- monoclinic In₃Se₂S in No. 8: HSE06@PBE calculated band gap 0.99 eV
- Ag4WO4 in I4/mmm: WC (remark: doubtful: it includes the strain energy of another functional's geometry) formation enthalpy -0.65 eV/atom
- monoclinic Zr₅CN₄(100) surface in No. 12, 4.7 Å film: DFT-PBEsol average nearest-neighbor distance ⟨dNN⟩ 2.095 angstrom, z_max − z_min of the slab's atomic positions 3.312 angstrom, minimum atomic pair distance r_min 2.042 angstrom
- CdO, film with its surfaces parallel to the (10-10) planes, about 12 Å thick, with Ni for the outermost Cd: vdW-DF-C09 DOS near EF (about ±0.2 eV) 0.412 states/eV per atom, spin polarization near the Fermi level -73.32 %, largest local magnetic moment (spin contribution) 1.321 μ_B
- trigonal MnV₂ in No. 164: SevenNet-l3i5 (machine-learned potential) mean atomic volume 12.6 Å^3/atom
- In in Fm-3m, (311) surface, 10.1 Å film: DFT-PBE WF 3.84 eV; vs expt.: In (I4/mmm): work function = 4.2 eV (clean surface in vacuum)
- monoclinic Pt₅Pd₃Ge₄Si₄ in No. 8: DFT-r2SCAN (remark: doubtful: it includes the strain energy of another functional's geometry) ΔH_mix relative to Pd₂GeSi (Pmn21) and Pt₂GeSi (Pmn21) -19.22 meV per atom
- trigonal AlBN₂ in No. 156, Ge substituting for B, 1 in 9: AM05 total magnetic moment per cell 0.969 μ_B, largest local magnetic moment (spin contribution) 0.246 μ_B
- hexagonal ordered Ge₁.₅Si₁.₅N₄ in No. 174, Ga substituting for Ge, 1 in 6: DFT-PBEsol substitution energy E_sub 0.95 eV
- trigonal ordered GaTe₀.₂₅Se₀.₂₅S₀.₅ in No. 156: rev-vdW-DF2 calculated largest energy gap near the Fermi level 0.271 eV, calculated E_gap (HOMO-LUMO) 0.271 eV
- Bi2Te2S, neutral Te-on-Bi antisite in a sheet, 35-atom cell: DFT-r2SCAN calculated largest energy gap near the Fermi level 1.025 eV, calculated E_gap (HOMO-LUMO) 0.000 eV
- In4AlP3As2 in R3m, (11-20) surface, 6.2 Å film: DFT-PBEsol surface energy per unit area 0.67 J/m²
- Si3Ge5 in P-42m, under -1% of biaxial strain in the (001) plane: DFT-PBE unit-cell parameter a 5.593 angstrom, c-axis lattice parameter 5.688 angstrom
- rhombohedral ordered PbS₀.₅Se₀.₂₅Te₀.₂₅(11-20) surface in No. 160, 11.0 Å film: DFT-r2SCAN ionisation energy 4.80 eV
- Ni2Cu5 in C2/m, (100) surface, 12.3 Å film: DFT-PBEsol DOS near EF (about ±0.2 eV) 0.616 states/eV per atom
- orthorhombic SnPbAg(110) surface in No. 69, 7.4 Å film: DFT-PBEsol WF 4.00 eV